With rVV10, we obtain for palladium(IV) oxide (PdO2) in No. 166 an elastic tensor component C33 of 58.70 GPa, an elastic tensor component C44 of 12.83 GPa and a ν_VRH of 0.282. Calculations on NbNi4 in No. 87 with HSE06 yield an elastic tensor component C33 of 289.7 GPa, an elastic tensor component C44 of 111.7 GPa, a ν_VRH of 0.347, a polycrystalline longitudinal elastic wave velocity vl of 5.893 km s⁻¹, a speed of sound (shear waves, polycrystal) of 2.854 km s⁻¹ and a Debye temperature derived from elastic moduli of 420.9 K. Calculations on YRu2Sb2 in No. 139 with GGA-PBEsol yield an elastic tensor component C33 of 208.6 GPa, an elastic tensor component C44 of 33.99 GPa, a directionally averaged bare plasma frequency of 3.699 eV, an intraband plasma frequency ωp (E ∥ ab) of 2.995 eV, a Drude plasma energy ħω_p along the c axis of 4.808 eV and a ρ × λ (directional average) of 18.72 10⁻¹⁶ Ω m². Calculations on HfZrGe in No. 129 with GGA-PBEsol yield an elastic tensor component C33 of 288.8 GPa, an elastic tensor component C44 of 71.24 GPa, a directionally averaged bare plasma frequency of 3.985 eV, an intraband plasma frequency ωp (E ∥ ab) of 4.104 eV, a Drude plasma energy ħω_p along the c axis of 3.736 eV and a ρ × λ (directional average) of 15.45 10⁻¹⁶ Ω m².